First-principles data

compound	space group	case	experimental value	functional	remark	result
Pt2PdTe6	P-31m	(11-20)-oriented surface, film 10.5 angstroms in thickness	-	TM	-	density of states within about 0.2 eV of the Fermi level 0.495 states/eV per atom
VAu8	I4/mmm	(001)-oriented surface, film 6.0 angstroms in thickness	-	DFT (r2SCAN)	not the ground state	net magnetic moment 0.36 μB per atom
ZrWN2	P-6m2	-	-	DFT (r2SCAN)	-	lattice constant a 3.658 Å; lattice constant c 4.419 Å
KNa2NiO2	I4/mmm	Fe_Ni defect, sublattice concentration 1/5	-	DFT (r2SCAN)	doubtful: the cells may be in different spin or electronic states, so their differences needn't come from the stated change	spin polarisation near the Fermi level -98.94 %; largest spin moment on one atom 2.619 μB
Zr10Si7	P-31m	As_Si defect (6-fold site), sublattice concentration 1/21	-	DFT (LDA)	doubtful: it includes the strain energy of another functional's geometry	substitution energy -1.32 eV
LaSe2	P2_1/c	Bi_Se defect (next to 1 Se), sublattice concentration 1/16	-	AM05	doubtful	net spin moment of the cell 0.110 μB; largest spin moment on one atom 0.021 μB
ScGeTe4	Cmc21	-	-	DFT (LDA)	-	density of states within about 0.4 eV of the Fermi level 0.438 states/eV per atom
PtPd3	P-6m2	Ga substituting for Pt, 1 in 9	-	DFT-PBEsol	-	substitution energy -1.80 eV
AgSb2Te4	R-3m	-	-	TM	-	density of states within about 0.2 eV of the Fermi level 0.443 states/eV per atom
AgAu5In2	C2	-	-	MACE-MPA-0 (machine-learned potential)	-	elastic Debye temperature 118.9 K
TiSi2	P3_212	Sn_Si defect, sublattice concentration 1/18	-	r²SCAN+SOC	-	density of states within about 0.4 eV of the Fermi level 0.390 states/eV per atom
TiNi3Si4	Pm	neutral Ni_Ti defect, 32-atom supercell	-	DFT-PBEsol	-	density of states within about 0.4 eV of the Fermi level 0.509 states/eV per atom
SrCaAuAg	F-43m	(110)-oriented surface, film 5.2 angstroms in thickness	-	WC	doubtful: it includes the strain energy of another functional's geometry	surface energy 0.53 J/m²
Ga4NP2As	Cm	Se_P defect (site 2 of 2), sublattice concentration 1/8	-	hybrid DFT (HSE06)	-	computed widest gap near the Fermi level 0.226 eV; computed gap between filled and empty levels 0.000 eV
Sn4Ge11Si	P3m1	neutral V_Sn defect (site 4 of 4), 48-atom supercell	-	BEEF-vdW	doubtful: a label or description may not fit the structure that was computed	density of states within about 0.4 eV of the Fermi level 0.160 states/eV per atom
MoMn2Ga	P4/mmm	-	-	PBEsol+DMFT	-	largest lasting moment of a d shell in the paramagnet 0.687 μB; largest instantaneous moment of a d shell 2.092 μB
Ru2Ni3Al5	Cmmm	(100)-oriented surface, film 4.1 angstroms in thickness	-	HISS	-	work function 4.74 eV
Zr4TiN5	R-3m	-	-	PET-OMat-S (machine-learned potential)	-	formation energy -1.78 eV per atom
Cs3Na3As2	R-3m	Pb_Na defect, sublattice concentration 1/12	-	DFT (r2SCAN)	doubtful: the cell's symmetry or starting geometry may have kept it from a lower structure	net spin moment of the cell 3 μB; largest spin moment on one atom 0.460 μB
NbW	Cmmm	(010) surface, 4.5 Å film	-	LDA+SOC	-	work function 4.79 eV
GeO2	C2/m	(001)-oriented surface, film 10.5 angstroms in thickness	bulk GeO2 (rutile, P42/mnm): band gap = 4.68 eV	HISS	-	computed smallest direct gap 5.815 eV
NbSi7N8O4	P1	mid pair	-	PBEsol+SOC	-	net spin moment of the cell 1.996 μB; largest spin moment on one atom 0.703 μB; largest orbital moment on one atom, in size 0.026 μB
scheelite-type CsTcO4	I41/a	(001) surface, 10.4 Å film	-	hybrid DFT (HSE06)	-	computed smallest direct gap 5.318 eV
InAlPAs	Cm	(010)-oriented surface, film 4.1 angstroms in thickness	-	hybrid DFT (HSE06)	-	computed smallest direct gap 2.835 eV